AlInGa4P2Sb4 in Cm / optB88-vdW (remark: doubtful: it includes the strain energy of another functional's geometry) / E_mix (ref. InGa2PSb2 and AlGa2PSb2, both P3m1) 1.216 meV atom⁻¹